First-principles data

Within r2SCAN meta-GGA, a (11-2)-oriented surface of barium hexatitanate (BaTi6O13) (P-1) is found to have a surface energy σ of 0.79 J/m2.
Within r2SCAN meta-GGA, the (010) surface of Hf2ZrPb (Cmcm) is found to have a work function φ of 3.65 eV.
Y2Te3 (Fddd) was studied in Boltzmann equation in the hybrid HSE06, where its off-diagonal fraction κOD/κL at room temperature from phonon Boltzmann transport at the HSE06 level equals 6.83 %, its κ_lat anisotropy (most conductive over least conductive direction) at room temperature in HSE06 equals 1.09, its HSE06 lattice thermal conductivity along the least conductive direction at room temperature equals 2.42 W/m-K, its mean relative phonon linewidth at room temperature (HSE06) equals 1.2 % and its orientationally averaged κph at room temperature from the BTE with HSE06 force constants equals 2.49 W/m-K.
NaHf4N5 (Immm) was studied in DFT (PBEsol), where its electron-phonon resistivity at 300 K equals 36.4 μΩ-cm.
Within r²SCAN+U, CrTiO3(OH) (Pmc2_1) is found to have a shear modulus μ of 57 GPa and a modulus of elasticity of 150 GPa.
Zr2ZnAl3 (P6_3/mmc) was studied in r²SCAN+rVV10 (remark: the magnetic order is undecided), where its net spin moment equals 0.07 Bohr magnetons per atom.
Ag2Ga2Te3Se (C2) was studied in DD-r²SCANH with spin-orbit coupling, where its theoretical VBM–CBM gap equals 1.19 eV.
potassium tetrasilicate (K2Si4O9) (P-1) was studied in r2SCAN meta-GGA, where its r2SCAN-calculated ε_inf equals 2.20.
Within HSE06 hybrid DFT, Cu2HgGeSeS3 (Cm) is found to have a theoretical Eg (direct) of 1.02 eV, a ρ_calc of 5.70 g/cc and a formation energy ΔEcp relative to the most competing phases of 12 meV per atom.
rubidium hydrogen selenate (RbHSeO4) (P2_12_12_1) was studied in HSE06 hybrid DFT, where its theoretical VBM–CBM gap equals 6.05 eV.
Zn4Se3S (P-43m) was studied in r2SCAN meta-GGA, where its E_f equals -0.88 eV atom⁻¹.
Within r²SCAN+D4, thulium oxide iodide (TmOI) (P4/nmm) is found to have a ρ_calc of 7.50 g/cc and a formation energy ΔEcp relative to the most competing phases of -110 meV per atom.
Within vdW-DF-cx, Al4SiC4 (P6_3mc) is found to have a net spin moment of 0.00 Bohr magnetons per atom.
Within r2SCAN meta-GGA, CdSb-type zinc monoarsenide is found to have an electronic contribution to the dielectric constant of 16.49, a lowest zone-center optical phonon frequency of 58 cm^-1, a top of the phonon spectrum at Γ with the LO–TO correction applied of 260 cm^-1 and a mean infrared-active phonon frequency of 113 cm^-1.
Within linear response in PBEsol, InZr3N2 (P6_3/mmc) is found to have a dimensionless e-ph coupling constant of 0.66.
Within r²SCAN+rVV10, CdZn3S4 (P-43m) is found to have an E_f of -0.91 eV atom⁻¹.